RPBE//r2SCAN+rVV10 predicts that the reaction SiCl2* → SiCl* + Cl* (decomposition of an adsorbed fragment; the group's Cl moves to a surface Ge atom that is bonded to its site) bridging neighbouring atoms of two dimers in one row (Ge and Ge) on clean Ge(001)-(2×1) apart from the reaction site (lateral cell area of 2.56 nm²) (remark: r2SCAN+rVV10 missed its lab check on barriers) has an activation energy of 0.60 eV and an activation energy of the reverse reaction of 0.45 eV.

rev-vdW-DF2//r2SCAN+rVV10 gives the reaction O-Hf(NEtMe)(OH)2* + H2O → O-Hf(OH)3* + HNEtMe (co-reactant's ligand exchange; following O-H* + Hf(NEtMe)4 → O-Hf(NEtMe)3* + HNEtMe and then O-Hf(NEtMe)3* + H2O → O-Hf(NEtMe)2(OH)* + HNEtMe and then O-Hf(NEtMe)2(OH)* + H2O → O-Hf(NEtMe)(OH)2* + HNEtMe; the grafted Hf is bonded to one O and one OH of the surface) on low-cristobalite SiO2(101) with 4.9 single silanol groups per square nanometre (lateral cell area of 1.63 nm²) (remark: r2SCAN+rVV10 missed its lab check on barriers) an Ea (relative to the adsorbed state) of 0.13 eV, a transition-state energy relative to the separated reactants of -0.48 eV, a reverse activation energy from the adsorbed products of 1.01 eV and an energetic span δE, max(Ej − Ei) with state j after state i, desorption included of 0.96 eV.

rev-vdW-DF2//r2SCAN+rVV10 gives the etch step *RuCl2 + *Cl → RuCl3(g) (the Ru is an adatom, and takes Cl from the terrace) on (0001) surface of ruthenium carrying 6.0 Cl per nm² on the terrace (A = 1.01 nm² per surface cell) (remark: not checked against measurements) an activation energy of 0.10 eV.

HSE06-D3(BJ)//r2SCAN+rVV10 predicts that the reaction Ge-H* + Hf(NMe2)4 → Ge-Hf(NMe2)3* + HNMe2 (Hf(NMe2)4 = tetrakis(dimethylamido)hafnium) on Si0.5Ge0.5(100)-(2×1), with one H on each dimer atom (1.22 nm² cell) (remark: r2SCAN+rVV10 missed its lab check on barriers; one random arrangement of the alloy) has an activation energy Ea referenced to the adsorbed state of 0.33 eV and a transition-state energy relative to the separated reactants of -0.50 eV.